Simulation summary

When the (100) surface of AgInSe2 (Pna21) (7.3 Å film) is calculated with rMS-RPBEl, the ionization energy is 5.60 eV.

We ran HLE17 on a 2D sheet of GeTe (germanium telluride) (P212121, no. 19) (layer count 2) and found that its ionization energy is 5.94 eV.

When P substituting for O (next to 2 Ru) in Ca2Ru2O7 (I41/amd) (1 in 28) is calculated with DFT-PBEsol, the density of states within about 0.4 eV of the Fermi energy is 0.565 states/eV per atom.

When HfIrSn (F-43m, no. 216) is calculated with DFT-PBEsol, the computed bandgap is 0.00 eV.

When AuSn3Ta12 (Fm-3, no. 202) is calculated with DFT-PBEsol, the heat of formation is -0.06 eV/atom.

When the (010) As2In5N2Sb surface (Cm, no. 8) (film thickness 8.0 Å) is calculated with DFT-PBEsol, the electron affinity is 4.26 eV.

We ran DFT-PBEsol on the (0001) surface of CeHg3 (P63/mmc) (7.4 Å film) and found that its mean distance to the closest neighbouring atom is 3.126 Å, its slab thickness d between the centres of the outermost atoms is 4.999 Å and its smallest interatomic separation is 3.105 Å.

When a neutral Se-on-Pb antisite (next to 4 S and 2 Te) in Pb8S5SeTe2 (P2/m) (32-atom cell) is calculated with DFT-PBEsol, the computed max. energy gap near E_F is 0.263 eV and the computed highest occupied to lowest unoccupied eigenvalue gap is 0.263 eV.